r2SCAN+rVV10 gives tetragonal LaOCl(001) grown on cubic RuAl(100) (remark: an idealized interface; this method failed its lab check) an inverse interfacial capacitance density in the static limit of -0.9 m²/F and a relaxed-ion interfacial contribution to the equivalent oxide thickness of -0.3 Å.
r2SCAN+rVV10 predicts that monoclinic HfZrO₄(102) grown on cubic Au(111) (remark: an idealized interface; this method failed its lab check) has an inverse interfacial capacitance density in the static limit of 1.6 m²/F and a relaxed-ion interfacial contribution to the equivalent oxide thickness of 0.6 Å.
r2SCAN+rVV10 gives hexagonal Si₃N₄(0001) grown on cubic Mo(111) (remark: an idealized interface; this method failed its lab check) an inverse interfacial capacitance density in the static limit of -0.6 m²/F and a relaxed-ion interfacial contribution to the equivalent oxide thickness of -0.2 Å.
r2SCAN+rVV10 predicts that trigonal SiO₂(01-11) grown on cubic Ta(100) (remark: carriers leaked into the film; an idealized interface; this method failed its lab check) has an inverse interfacial capacitance density in the static limit of -1.0 m²/F and a relaxed-ion interfacial contribution to the equivalent oxide thickness of -0.3 Å.
r2SCAN+rVV10 predicts that rhombohedral AlF₃(10-14) grown on cubic Ir(110) (remark: an idealized interface; this method failed its lab check) has an inverse interfacial capacitance density in the static limit of -5.8 m²/F and a relaxed-ion interfacial contribution to the equivalent oxide thickness of -2.0 Å.
r2SCAN+rVV10 predicts that orthorhombic YF₃(111) grown on cubic Rh(110) (remark: an idealized interface; this method failed its lab check) has an inverse interfacial capacitance density in the static limit of 0.9 m²/F and a relaxed-ion interfacial contribution to the equivalent oxide thickness of 0.3 Å.
r2SCAN+rVV10 gives Fd-3m ZnGa2O4(100) on Fm-3m Ir(100) (remark: an idealized interface; this method failed its lab check) an inverse interfacial capacitance density in the static limit of 0.2 m²/F and a relaxed-ion interfacial contribution to the equivalent oxide thickness of 0.1 Å.
r2SCAN+rVV10 gives tetragonal LaOF(001) grown on cubic Rh(100) (remark: an idealized interface; this method failed its lab check) an inverse interfacial capacitance density in the static limit of 0.5 m²/F and a relaxed-ion interfacial contribution to the equivalent oxide thickness of 0.2 Å.
r2SCAN+rVV10 gives Pca21 ZrO2(100) on Fm-3m Cu(100) (remark: an idealized interface; this method failed its lab check) an inverse interfacial capacitance density in the static limit of 0.8 m²/F and a relaxed-ion interfacial contribution to the equivalent oxide thickness of 0.3 Å.
r2SCAN+rVV10 gives orthorhombic Si₂CN₄(100) grown on hexagonal Ru(0001) (remark: an idealized interface; this method failed its lab check) an inverse interfacial capacitance density in the static limit of -1.5 m²/F and a relaxed-ion interfacial contribution to the equivalent oxide thickness of -0.5 Å.
r2SCAN+rVV10 gives SiO₂(001) [P4₁2₁2] grown on cubic RuAl(110) (remark: an idealized interface; this method failed its lab check) an inverse interfacial capacitance density in the static limit of -1.8 m²/F and a relaxed-ion interfacial contribution to the equivalent oxide thickness of -0.6 Å.
r2SCAN+rVV10 gives hexagonal AlN(11-20) grown on tetragonal MoO₂(100) (remark: an idealized interface; this method failed its lab check) an inverse interfacial capacitance density in the static limit of -1.7 m²/F and a relaxed-ion interfacial contribution to the equivalent oxide thickness of -0.6 Å.